Computed values

Within HSE06-D3(BJ)//r²SCAN+rVV10 with a ωB97M-V cluster correction, the reaction O-H* + MgCp2 → O-Mg(C5H5)* + CpH (first ligand exchange) on OH/H-terminated Si(100)-(2×1) (one of each per dimer, all OH on the same side of the dimer row) (1.18 nm² supercell) (remark: r2SCAN+rVV10 missed its lab check on barriers; a higher saddle may lie on the way) is found to have an activation barrier (from the adsorbed state) of 0.37 eV, a transition-state energy (relative to the separated reactants) of -0.38 eV, a reverse barrier (from the adsorbed products) of 0.68 eV and an overall barrier (largest rise from any state to a later one, desorption included) of 0.37 eV.
The etch step (*O)SiF3 + HCl(g) → *OH + SiClF3(g) (HCl breaking the last Si-O back bond; once the site has reacted with 2 HF) on OH-terminated α-cristobalite SiO2(101) (4.9 single silanols/nm²) (1.63 nm² surface cell) was studied in HSE06-D3(BJ)//r²SCAN+rVV10 (remark: r2SCAN+rVV10 missed its lab check on barriers), where its activation barrier (from the adsorbed state) equals 1.48 eV, its transition-state energy (relative to the separated reactants) equals 0.99 eV and its reverse barrier (from the adsorbed products) equals 0.87 eV.
The reaction GeH4(g) + Cl* → H* + GeH3Cl(g) (exchange with a surface group; the two bonds swap partners) at a surface Si atom on Cl-covered Si0.5Ge0.5(001)-2×1, strained to the lattice of Si (−2.0%) (2.36 nm² cell) was studied in RPBE//r²SCAN+rVV10 (remark: not checked against measurements; one random arrangement of the alloy), where its activation barrier (from the adsorbed state) equals 1.97 eV, its transition-state energy (relative to the separated reactants) equals 2.09 eV, its reverse barrier (from the adsorbed products) equals 1.07 eV and its overall barrier (largest rise from any state to a later one, desorption included) equals 2.09 eV.
Within rev-vdW-DF2//r²SCAN+rVV10, the reaction CF3C2H4SH → C3H4F3S* + H* (by S-H scission, opening one of the surface's Si-N bonds) on a-Si3N4 surface bearing 4.3 NH2 groups and 4.3 NH groups per nm² (1.16 nm² supercell) (remark: r2SCAN+rVV10 missed its lab check on barriers; its edge-sharing tetrahedra may be unusually reactive; one patch of a glass that a learned potential made; the slab has a lower form) is found to have an activation barrier (from the adsorbed state) of 0.66 eV and a transition-state energy (relative to the separated reactants) of -0.06 eV.